DFT results

| formula | space group | theory | result | experiment |
|---|---|---|---|---|
| Ta3W2Ru | P4/mmm | SevenNet-0 (machine-learned potential) | second-order elastic constant C44 42.60 GPa; Poisson's ratio (Hill) 0.428; v_L (polycrystal) 4.236 km/s; transverse elastic wave velocity in the polycrystal 1.498 km/s; Debye temperature (elastic) 197.8 K | - |
| TaWRu4Rh2 | P4/mmm | PET-OMat-S (machine-learned potential) | second-order elastic constant C44 196.1 GPa; Poisson's ratio (Hill) 0.283; v_L (polycrystal) 5.729 km/s; transverse elastic wave velocity in the polycrystal 3.152 km/s; Debye temperature (elastic) 428.3 K | - |
| LiGeSb | P63mc | MACE-MPA-0 (machine-learned potential) | second-order elastic constant C44 7.37 GPa; Poisson's ratio (Hill) 0.332; v_L (polycrystal) 3.091 km/s; transverse elastic wave velocity in the polycrystal 1.549 km/s; Debye temperature (elastic) 178.6 K | - |
| Mo₃Ta₄ | I4/mmm | EAM (force field) | second-order elastic constant C44 96.15 GPa; Poisson's ratio (Hill) 0.327; v_L (polycrystal) 4.775 km/s; transverse elastic wave velocity in the polycrystal 2.423 km/s; Debye temperature (elastic) 315.0 K | - |
| Hg₂Mg₄SeTe₅ | P3m1 | PBEsol | second-order elastic constant C44 9.76 GPa; Poisson's ratio (Hill) 0.366; v_L (polycrystal) 3.244 km/s; transverse elastic wave velocity in the polycrystal 1.492 km/s; Debye temperature (elastic) 156.4 K | - |
| Rb3TaO8 | I-42m | PET-OMAD-S (machine-learned potential) | second-order elastic constant C44 8.39 GPa; Poisson's ratio (Hill) 0.349; v_L (polycrystal) 3.162 km/s; transverse elastic wave velocity in the polycrystal 1.523 km/s; Debye temperature (elastic) 200.2 K | - |
| Bi₂GaIn₅P₄ | P3m1 | PET-MAD-S 1.6 (machine-learned potential) | second-order elastic constant C44 22.16 GPa; Poisson's ratio (Hill) 0.309; v_L (polycrystal) 3.804 km/s; transverse elastic wave velocity in the polycrystal 2.000 km/s; Debye temperature (elastic) 218.1 K | - |
| HfHg₂Zr₃ | P4mm | PET-OMAD-S (machine-learned potential) | second-order elastic constant C44 69.30 GPa; Poisson's ratio (Hill) 0.399; v_L (polycrystal) 3.499 km/s; transverse elastic wave velocity in the polycrystal 1.438 km/s; Debye temperature (elastic) 174.3 K | - |
| As₄GeSnZn₂ | I4̄ | SevenNet-l3i5 (machine-learned potential) | second-order elastic constant C44 25.03 GPa; Poisson's ratio (Hill) 0.338; v_L (polycrystal) 3.974 km/s; transverse elastic wave velocity in the polycrystal 1.967 km/s; Debye temperature (elastic) 224.8 K | - |
| Co₅Mg | P6̄2m | PET-OMat-S (machine-learned potential) | second-order elastic constant C44 50.71 GPa; Poisson's ratio (Hill) 0.324; v_L (polycrystal) 4.814 km/s; transverse elastic wave velocity in the polycrystal 2.455 km/s; Debye temperature (elastic) 359.7 K | - |
| Nb4Ru | R-3m | PET-OMat-S (machine-learned potential) | second-order elastic constant C44 77.29 GPa; largest normal-mode wavenumber at the simulation cell's Brillouin-zone center 234.2 cm⁻¹; Poisson's ratio (Hill) 0.355; v_L (polycrystal) 5.547 km/s; transverse elastic wave velocity in the polycrystal 2.632 km/s; Debye temperature (elastic) 340.9 K | Nb0.8Ru0.2 (alloy, Im-3m): Debye temperature = 330 K |
| C₂CsPtRb | P3m1 | PET-MAD-S 1.6 (machine-learned potential) | second-order elastic constant C44 6.74 GPa; Poisson's ratio (Hill) 0.346 | - |